Computed values

α-cristobalite SiO2(101) with 4.9 single silanols per nm², band of the Si-O stretch of OH bonded to Si (mixed with the motion of the slab's own bonds; bend of OH bonded to Hf and Si; 5 modes per cell) at the reacting site after the step O-H* + Hf(OMe)4 → O-Hf(OMe)3* + MeOH, 1.6 nm² cell by DFT (PBEsol) (remark: not checked against measurements; the product may have lower forms) => infrared intensity (per cell, field normal to the surface) 250 km/mol